DFT results

r2SCAN meta-GGA gives CeNd2Os2 (space group Immm, orthorhombic) (remark: 4f moments left out) a magnetic moment of 0.00 μB per atom.
r2SCAN+rVV10 predicts that Mg6SiO8 (space group Fm-3m, cubic) has a magnetic moment of 0.00 μB per atom.
r2SCAN meta-GGA gives Y3Te2 (space group Pnma, orthorhombic) a magnetic moment of 0.00 μB per atom.
r2SCAN meta-GGA predicts that SrCaS2 (space group P4/mmm) has a magnetic moment of 0.00 μB per atom.